Relaxed structures from a DFT study of atomic Cl adsorbed on Co/Si-terminated CoSi(100) precovered with 16.2 Si per nm²

They can include metastable forms and reference structures, such as a clean host or a free molecule. Learned potentials proposed many of the starting structures, and made any amorphous part.

A slab (ClCo48Si67), relaxed in rev-vdW-DF2 with the first 48 atoms held:
116
Lattice="12.4992 0 0 -3.1248 9.3744 0 0 0 25" pbc="T T F"
Co 0 2.219 6
Co 6.25 2.219 6
Co 3.125 5.344 6
Co 9.374 5.344 6
Co 0 8.469 6
Co 6.25 8.469 6
Si 0.983 0 6.055
Si 7.232 0 6.055
Si 4.107 3.125 6.055
Si 10.357 3.125 6.055
Si 0.983 6.25 6.055
Si 7.232 6.25 6.055
Si 4.687 0.58 6.874
Si 10.937 0.58 6.874
Co 2.468 1.562 6.929
Co 8.718 1.562 6.929
Si 1.562 3.704 6.874
Si 7.812 3.704 6.874
Co -0.657 4.687 6.929
Co 5.593 4.687 6.929
Si -1.562 6.829 6.874
Si 4.687 6.829 6.874
Co 2.468 7.812 6.929
Co 8.718 7.812 6.929
Co 4.687 2.468 8.21
Co 10.937 2.468 8.21
Co 1.562 5.593 8.21
Co 7.812 5.593 8.21
Co -1.562 8.718 8.21
Co 4.687 8.718 8.21
Si 0.58 1.562 8.264
Si 6.829 1.562 8.264
Si 3.704 4.687 8.264
Si 9.954 4.687 8.264
Si 0.58 7.812 8.264
Si 6.829 7.812 8.264
Co 5.344 0 9.139
Co 11.594 0 9.139
Si 3.125 0.983 9.084
Si 9.374 0.983 9.084
Co 2.219 3.125 9.139
Co 8.469 3.125 9.139
Si 0 4.107 9.084
Si 6.25 4.107 9.084
Co -0.906 6.25 9.139
Co 5.344 6.25 9.139
Si 3.125 7.232 9.084
Si 9.374 7.232 9.084
Co 0.011 2.226 10.44
Co 6.246 2.208 10.427
Co 3.122 5.325 10.427
Co 9.384 5.337 10.437
Co 0 8.454 10.441
Co 6.253 8.468 10.421
Si 0.991 0.002 10.489
Si 7.237 0.009 10.465
Si 4.109 3.118 10.47
Si 10.362 3.14 10.477
Si 0.977 6.235 10.489
Si 7.248 6.262 10.477
Si 4.7 0.558 11.283
Si 10.943 0.581 11.278
Co 8.719 1.575 11.346
Si 1.565 3.697 11.321
Si 7.819 3.719 11.28
Co 5.617 4.678 11.319
Si -1.568 6.838 11.306
Si 4.711 6.813 11.274
Co 2.471 7.794 11.338
Co 8.744 7.832 11.343
Co 2.478 1.565 11.352
Co -0.649 4.694 11.37
Co 10.954 2.427 12.631
Co 7.833 5.62 12.642
Co 4.712 8.688 12.615
Si 6.834 1.539 12.718
Co 4.704 2.428 12.652
Si 3.75 4.661 12.678
Co 1.585 5.542 12.696
Si 6.844 7.846 12.712
Co -1.521 8.726 12.722
Si 0.618 1.562 12.758
Si 9.945 4.634 12.784
Si 0.598 7.745 12.774
Si 3.208 0.894 13.441
Si 3.156 7.102 13.408
Si 9.355 0.908 13.488
Si 6.266 3.998 13.452
Co -0.957 6.185 13.544
Co 5.372 6.164 13.548
Si 9.415 7.201 13.521
Co 11.535 0.004 13.573
Co 8.384 3.071 13.569
Si -0.057 4.056 13.558
Co 2.259 9.27 13.576
Co 2.258 3.148 13.701
Si 11.405 2.096 14.905
Si 7.307 6.225 14.922
Si 4.37 8.821 14.9
Si 4.495 2.816 14.968
Si 2.215 5.128 15.065
Si -1.366 9.133 15.062
Si 1.197 1.968 15.43
Si 8.801 4.438 15.358
Si 0.374 6.397 15.468
Si 0.992 8.707 15.474
Si 4.09 6.54 15.591
Si 7.894 8.38 15.633
Si -1.832 5.832 15.723
Si 5.789 0.967 15.775
Si 9.597 0.887 15.948
Si 7.798 2.414 15.904
Si 5.625 4.807 15.889
Si 2.728 3.333 16.506
Si -2.57 7.864 16.615
Cl -2.071 8.35 18.579

A slab (ClCo48Si67), relaxed in rev-vdW-DF2 with the first 48 atoms held:
116
Lattice="12.4992 0 0 -3.1248 9.3744 0 0 0 25" pbc="T T F"
Co 0 2.219 6
Co 6.25 2.219 6
Co 3.125 5.344 6
Co 9.374 5.344 6
Co 0 8.469 6
Co 6.25 8.469 6
Si 0.983 0 6.055
Si 7.232 0 6.055
Si 4.107 3.125 6.055
Si 10.357 3.125 6.055
Si 0.983 6.25 6.055
Si 7.232 6.25 6.055
Si 4.687 0.58 6.874
Si 10.937 0.58 6.874
Co 2.468 1.562 6.929
Co 8.718 1.562 6.929
Si 1.562 3.704 6.874
Si 7.812 3.704 6.874
Co -0.657 4.687 6.929
Co 5.593 4.687 6.929
Si -1.562 6.829 6.874
Si 4.687 6.829 6.874
Co 2.468 7.812 6.929
Co 8.718 7.812 6.929
Co 4.687 2.468 8.21
Co 10.937 2.468 8.21
Co 1.562 5.593 8.21
Co 7.812 5.593 8.21
Co -1.562 8.718 8.21
Co 4.687 8.718 8.21
Si 0.58 1.562 8.264
Si 6.829 1.562 8.264
Si 3.704 4.687 8.264
Si 9.954 4.687 8.264
Si 0.58 7.812 8.264
Si 6.829 7.812 8.264
Co 5.344 0 9.139
Co 11.594 0 9.139
Si 3.125 0.983 9.084
Si 9.374 0.983 9.084
Co 2.219 3.125 9.139
Co 8.469 3.125 9.139
Si 0 4.107 9.084
Si 6.25 4.107 9.084
Co -0.906 6.25 9.139
Co 5.344 6.25 9.139
Si 3.125 7.232 9.084
Si 9.374 7.232 9.084
Co 0.009 2.225 10.442
Co 6.236 2.208 10.424
Co 3.123 5.325 10.424
Co 9.381 5.338 10.437
Co -0.004 8.459 10.438
Co 6.26 8.461 10.416
Si 0.989 0.004 10.491
Si 7.239 0.007 10.457
Si 4.105 3.118 10.48
Si 10.361 3.136 10.479
Si 0.976 6.236 10.487
Si 7.249 6.257 10.491
Si 4.691 0.563 11.294
Si 10.934 0.586 11.279
Co 8.723 1.57 11.34
Si 1.569 3.694 11.324
Si 7.813 3.721 11.274
Co 5.617 4.681 11.316
Si -1.564 6.84 11.299
Si 4.709 6.809 11.275
Co 2.46 7.795 11.329
Co 8.742 7.83 11.35
Co 2.485 1.562 11.358
Co -0.641 4.683 11.362
Co 10.949 2.432 12.646
Co 4.727 8.689 12.582
Si 6.82 1.543 12.688
Si 0.621 1.564 12.748
Co 4.691 2.438 12.679
Si 3.755 4.668 12.688
Co 1.589 5.546 12.691
Co 7.853 5.62 12.678
Si 6.848 7.848 12.724
Co -1.524 8.735 12.716
Si 9.957 4.633 12.762
Si 0.601 7.756 12.782
Si 6.269 4.016 13.449
Si 3.148 7.113 13.39
Si 3.185 0.89 13.496
Si 9.339 0.914 13.528
Co 8.396 3.074 13.527
Co -0.947 6.179 13.498
Si 9.426 7.234 13.518
Co 11.517 0.028 13.557
Si -0.042 4.052 13.57
Co 5.369 6.184 13.57
Co 2.271 9.289 13.56
Co 2.261 3.142 13.677
Si 4.357 8.802 14.837
Si 11.46 2.067 14.913
Si 4.546 2.852 15.013
Si 7.291 6.342 14.962
Si 2.137 5.133 15.066
Si -1.448 9.085 15.121
Si 8.745 4.438 15.315
Si 1.241 1.966 15.413
Si 0.999 8.725 15.447
Si 0.286 6.412 15.473
Si -2.024 6.114 15.62
Si 4.013 6.567 15.596
Si 5.834 0.992 15.743
Si 8.103 2.113 15.659
Si 8.03 8.497 15.68
Si 5.607 4.904 15.838
Si 10.009 1.051 16.525
Si 2.734 3.356 16.492
Si -2.503 8.017 16.99
Cl 10.423 1.498 18.526
